## (001)-oriented polar orthorhombic Hf₀.₅Zr₀.₅O₂ (space group Pca2_1) between short-circuited (110)-oriented tungsten electrodes, 8 cation planes thick, ordered alloy, bcc W strained to fit the film, abrupt single-domain model, polarization counted from cubic fluorite, with 1/6 O added for each outermost cation at its top interface, at the top electrode
r²SCAN+rVV10 results
remark: this method missed its lab check; includes any change in the interface's bonding
switching-induced shift of the electron injection barrier (P away from minus toward the electrode): -0.27 eV
Φ_n(P away from electrode) − Φ_n(P toward electrode), scaled to a thick film: -0.24 eV
effective electrode screening length (λ_eff): -0.020 angstrom